Within PBEsol, a vanadium substitutional on cadmium (site 3 of 3) in tetragonal Cd$_{7}$MgTe$_{8}$ (space group I$\bar{4}$2m, no. 121) (substituted fraction x = 1/14) is found to have a substitutional energy of 1.76 eV.
A niobium substitutional on tantalum (next to 5 Ru and 3 Ta) in trigonal RuTa$_{2}$ (space group P$\bar{3}$m1, no. 164) (substituted fraction x = 1/24) was studied in HSE06, where its substitutional energy equals 0.20 eV.
A nickel substitutional on gold in tetragonal Au$_{2}$Ge$_{2}$La (space group I4/mmm, no. 139) (substituted fraction x = 1/10) was studied in r²SCAN, where its substitutional energy equals -0.08 eV.
Within rMS-RPBEl, a sodium substitutional on rubidium in trigonal Bi$_{2}$Cs$_{3}$K$_{2}$Rb (space group P3m1, no. 156) (substituted fraction x = 1/4) (remark: doubtful: it includes the strain energy of another functional's geometry) is found to have a substitutional energy of 0.22 eV.
A magnesium substitutional on cadmium (site 2 of 2) in monoclinic Cd$_{3}$Hg$_{2}$Se$_{5}$ (space group Cm, no. 8) (substituted fraction x = 1/9) was studied in HSE06 (remark: doubtful: it includes the strain energy of another functional's geometry), where its substitutional energy equals -1.25 eV.
An arsenic substitutional on silicon in hexagonal Al$_{2}$CaSi$_{2}$ (space group P6$_{3}$/mmc, no. 194) (substituted fraction x = 1/12) was studied in SOGGA (remark: doubtful: it includes the strain energy of another functional's geometry), where its substitutional energy equals -0.86 eV.
A platinum substitutional on rhodium in tetragonal Ba$_{2}$Ge$_{2}$RhRu (space group P$\bar{4}$m2, no. 115) (substituted fraction x = 1/4) was studied in HSE06 (remark: doubtful: it relaxed to a cell whose proportions differ from the given one's by over 8%), where its substitutional energy equals -0.05 eV.
A phosphorus substitutional on sulfur in orthorhombic HKS (space group Cmcm, no. 63) (substituted fraction x = 1/8) was studied in r²SCAN, where its substitutional energy equals 2.71 eV.
Within HSE06, Ni substituting for Ir in MgIrCuAl (space group F-43m) (1 in 8) (remark: doubtful: it includes the strain energy of another functional's geometry) is found to have a substitutional energy of 0.88 eV.
Hg substituting for Al (site 2 of 2) in Sc2GaAl2N5 (space group R3m) (1 in 8) was studied in r²SCAN, where its substitutional energy equals 8.04 eV.
Within r2SCAN+D4, a sulfur substitutional on arsenic (site 7 of 7) in monoclinic AlAs$_{7}$Ga$_{5}$In (space group Cm, no. 8) (substituted fraction x = 1/21) (remark: doubtful) is found to have a substitutional energy of 0.53 eV.
A lithium substitutional on mercury (site 6 of 7) in monoclinic Hg$_{7}$Se$_{3}$Te$_{4}$ (space group Cm, no. 8) (substituted fraction x = 1/21) was studied in HSE06, where its substitutional energy equals -0.83 eV.
A phosphorus substitutional on oxygen in rhombohedral CrO$_{6}$ScSr$_{3}$ (space group R$\bar{3}$c, no. 167) (substituted fraction x = 1/24) was studied in r²SCAN (remark: not the ground state), where its substitutional energy equals 6.99 eV.
A silver substitutional on copper in cubic CuF$_{6}$Fr$_{2}$ (space group Fm$\bar{3}$m, no. 225) (substituted fraction x = 1/4) was studied in r2SCAN+rVV10 (remark: doubtful: the cells may differ in a second way, such as a distortion that only some of them made, so their differences needn't come from the stated change), where its substitutional energy equals 1.43 eV.
Within rev-vdW-DF2, Ti substituting for Si in FeSi2 (space group P4/mmm) (1 in 16) (remark: doubtful: it includes the strain energy of another functional's geometry) is found to have a substitutional energy of -0.03 eV.
Within optPBE-vdW, a hafnium substitutional on plutonium in C15 Ir$_{2}$Pu (substituted fraction x = 1/8) (remark: doubtful: it includes the strain energy of another functional's geometry) is found to have a substitutional energy of 0.42 eV.